First-principles data

[PBEsol ΔSCF on r2SCAN+rVV10 geometries] Y2O3(111) (bixbyite, clean surface), surface Y atom (bonded to 5 O, and to O of the adsorbate; 1.0 Å below the adsorbate-free surface's top heavy atom) beside intact adsorbed MoO2Cl2, coverage 0.52 per nm² (remark: its lab check passed, but had no case like this; partly dissociated, with a bond stretched by over 18%; at best metastable, as a reacted form is lower; less sure for a transition metal in a compound): core-level Y 3d5/2 binding-energy shift (relative to the substrate's own line) = 0.43 eV